We ran HSE on Ga on Si's site next to interstitial Fe in diamond cubic Si (Fd-3m) (charge +1, spin 2, about Cs symmetry, nucleus: Si with 3 Si at 2.35 to 2.37 Å, 1 Ga at 2.44 Å and 1 Fe at 2.81 Å, 2.81 Å from the atom with the most spin) and found that its Voronoi atomic spin population ρ is 0.024 electrons, its atomic s spin population ρ_s (PAW sphere) is 0.004 electrons, its p contribution to the site's PAW-sphere spin magnetisation is 0.009 electrons and its d-projected spin magnetization within the atom's PAW sphere is 0.001 electrons.